Simulation summary

TiMoC2 (10-10) [R-3m, no. 166], 4.4 Å thick film by BEEF-vdW => vacuum work function 4.57 eV
NbCo2Al3 (110) [P4/mmm, no. 123], 4.0 Å thick film by MS-PBEl => vacuum work function 4.37 eV
Pt2GeBi [Pbcm], (010) surface, 7.3 Å film by DFT (PBEsol) => vacuum work function 4.44 eV
Zr8Sn, (110) slab, ~14 Å thick ({100} of the parent cubic lattice), outermost Zr replaced by Ti by DFT (PBEsol) => vacuum work function 3.95 eV
Sr2Pd (100) [I4/mcm, no. 140], 14.9 Å thick film by SCAN+rVV10 => vacuum work function 2.50 eV
MgNiIn [Pnma], (100) surface, 17.0 Å film by DFT (PBEsol) => vacuum work function 4.08 eV
La2Sc4Ge3O2 (101) [I4/mmm, no. 139], 8.4 Å thick film by DFT-LDA => vacuum work function 2.80 eV
MgYPd2 [P4/mmm], (110) surface, 9.5 Å film by r²SCAN+D3(BJ) => vacuum work function 3.57 eV
Fe2Ni3Cu (110) [P4/mmm, no. 123], 3.5 Å thick film by N12 => vacuum work function 4.32 eV
IrSn4 (010) [Ccce, no. 68], 17.2 Å thick film by r2SCAN meta-GGA => vacuum work function 4.46 eV
La5Ir2Zn5 (100) [C2/m, no. 12], 5.7 Å thick film by r²SCAN+D3(BJ)-ATM => vacuum work function 2.63 eV
Hf3Zr6N (010) [Cmc2_1, no. 36], 8.4 Å thick film by optB88-vdW => vacuum work function 3.82 eV